Task: estimate the HSE06-D3(BJ)//r2SCAN+rVV10 result for the reaction H* + H* → H2(g) (recombinative desorption) at neighbouring atoms of two dimers in one row (Ge-H and Ge-H) on otherwise clean Ge$_{0.875}$Sn$_{0.125}$(001)-(2×1) strained to the Ge lattice constant (−1.9%) (2.56 nm² cell) (remark: r2SCAN+rVV10 missed its lab check on barriers; a state with two lone dangling bonds may have a lower, spin-polarized form; one random arrangement of the alloy).
Answer: activation barrier 1.41 eV and reverse barrier (from the adsorbed products) 0.51 eV